First-principles data

rhombohedral Cd1 Mg1 O2 (#166), for T = 600 K / r²SCAN / phonon thermal conductivity (κph): 4.1 W m⁻¹ K⁻¹ / isotopically pure κph: 4.2 W m⁻¹ K⁻¹ / lattice thermal conductivity of a polycrystal with 100 nm grains: 3.5 W m⁻¹ K⁻¹ / phonon thermal diffusivity: 1.2 mm²/s / constant-volume volumetric heat capacity ρc_v: 3.53 MJ/(m³ K) / specific-heat-weighted anharmonic phonon linewidth in percent of frequency: 6.2
SrGeOSe2 (P212121) / r²SCAN (remark: signs depend on the cell's orientation) / electronic EO coefficient r63^el: 0.27 pm/V / electronic EO coefficient r41^el: 0.24 pm/V / electronic EO coefficient r52^el: 0.29 pm/V
rhombohedral As1 Cu1 S1 Si1 (#160) / r2SCAN + SOC (remark: The undoped crystal's own electrons and holes change the coefficient by 10 μV/K or more up to 10¹⁹ per cm³ at 600 K and up to 10²⁰ at 900 K, and the second set's often at heavier doping and lower temperature too. Those values, of which some even have their sign reversed, hang on the gap, and on giving electrons and holes the same relaxation time. r2SCAN usually makes a gap too narrow. HSE06 gives these bands a gap of 0.99 eV) / intrinsic carrier concentration at room temperature: 1.7e+16 cm⁻³ / intrinsic carrier concentration at 600 K: 2.1e+18 cm⁻³ / intrinsic carrier concentration at 900 K: 1.5e+19 cm⁻³
rhombohedral Mg1 Te1 (#166) / r2SCAN+rVV10 (remark: without LO-TO splitting) / highest optical phonon frequency at Γ: 258 1/cm